the aqueous cleavage of the Si-O bond of Si(OH)3-OAl(OH)3⁻ (a cluster model of a silicate of Al) by water, 3 further explicit waters, in pure water, associative path
functional: ωB97M-V/SMD//B3LYP-D4
remark: this method missed its lab check; includes the metal's uptake of water; the metal may hold too few waters; forms with a further bridge, which can be much lower, were left out
ΔEel(separated reactants → reactant complex): -66.7 kJ/mol
electronic energy of the first transition structure (Si–O formation accompanied by 2 H transfers) measured from the reactants at infinite separation: 46.6 kJ/mol
Eel(adduct intermediate) − Eel(separated reactants): -10.8 kJ/mol
ΔE(TS2, Si–O cleavage) relative to separated reactants: -4.3 kJ/mol
electronic energy of the post-reaction complex with respect to the separated reactants: -37.8 kJ/mol

GaN:Be (P63mc, [Be] = 1.2×10²¹ cm⁻³, 2.78% of Ga sites), periodic array of neutral dopants, at the undoped r2SCAN lattice, no spin-orbit coupling
functional: TASK on r2SCAN geometries
remark: not checked against measurements
folding-corrected band slope dE/dk at the Fermi surface relative to the undoped band's: 0.98
band-unfolding weight on the Fermi surface: 90 %
Be character of the band at the Fermi surface: 0.6 %
pre-doping band weight on the replaced atom at EF: 0.6 %

metathesis reaction AlF3 + AlI3 → AlF2I + AlFI2 in the gas phase
functional: collision-limit rate theory on CCSD(T)//ωB97X-D3(BJ)
remark: not checked against measurements; no saddle was found, and the real rate may be far lower; the pair may be trapped as a complex
log10 k∞ at 100 °C (upper limit, k∞ in cm³ molecule⁻¹ s⁻¹): -9.7
log10 k∞ at 200 °C (upper limit, k∞ in cm³ molecule⁻¹ s⁻¹): -9.6
log10 k∞ at 300 °C (upper limit, k∞ in cm³ molecule⁻¹ s⁻¹): -9.6
log10 k∞ at 400 °C (upper limit, k∞ in cm³ molecule⁻¹ s⁻¹): -9.5

S-decorated O vacancy near the interface of amorphous HfO2 on amorphous InGa3Zn2O8, 0.2 Å into the amorphous HfO2 from interface 1
functional: hybrid DFT (HSE06)
remark: one site in one model
net magnetic moment (spin only) in charge state 0: 0.00 μB
d(S–Zn), shortest bond of the S atom, q = 0: 2.316 Å
atomic charge of S in the intrinsic atomic orbital basis, charge state 0: -0.78 e